## ordered Ta0.5Nb0.5S2 [Pm]
optB86b-vdW results
net moment: 0.00 μB/atom

## La7RhTi8Sb8O48 [P312]
r²SCANh results
net moment: 0.00 μB/atom

## La3Sb2Te [Immm]
r²SCAN+rVV10 results
net moment: 0.00 μB/atom

## Nd2RhGe3 [Pmm2]
r²SCAN+rVV10 results
remark: 4f moments left out
net moment: 0.00 μB/atom

## SrCaSi [Pnma]
HSE06 results
net moment: 0.00 μB/atom

## Hg8Tl [I4/mmm]
r²SCAN+rVV10 results
net moment: 0.00 μB/atom

## HfP4O12 [Pbcn]
r2SCAN results
net moment: 0.00 μB/atom

## SO2 [Aea2]
r²SCAN+rVV10 results
net moment: 0.00 μB/atom

## PaCo3 [Pm-3m]
r2SCAN results
net moment: 0.37 μB/atom

## Fe2HfAl [Fm-3m]
r2SCAN results
net moment: 0.00 μB/atom

## ZrVGe [P4/nmm]
r2SCAN results
net moment: 0.00 μB/atom

## TiNi15Al4 [P4/mmm]
r2SCAN results
remark: the magnetic order is undecided
net moment: 0.17 μB/atom